Calculated properties

[r2SCAN+rVV10] α-cristobalite SiO2(101) slab terminated by 4.9 single Si–OH groups per nm² of surface, etch step (*O)2SiF2 + CHF3(g) → (*O)SiF3 + *OCHF2 (CHF3 breaking the Si-O back bond; once the site has reacted with 1 HF), simulation cell of 1.63 nm²: Si-F distance at the transition state (a bond that the reaction forms) = 1.63 Å, O-C distance at the transition state (a bond that the reaction forms) = 2.44 Å, F-C distance at the transition state (a bond that the reaction breaks) = 2.41 Å, Si-O distance at the transition state (a bond that the reaction breaks) = 1.79 Å
[LAK on r2SCAN geometries] reduced-density amorphous InGaZnO4 (ρ = 5.53 g cm⁻³), O atom (bonded to 1 Ga and 2 Zn; 3.95 Å from the defect) at interstitial H (charge +1; as a hydroxyl; nearest metals Ga at 2.3 Å, Ga at 2.3 Å, Zn at 2.5 Å, In at 2.9 Å and In at 3.0 Å) (remark: such values missed their lab check; a learned potential made the glass; includes a lasting rearrangement of the glass): quadrupole coupling C_Q of ¹⁷O = 4.75 MHz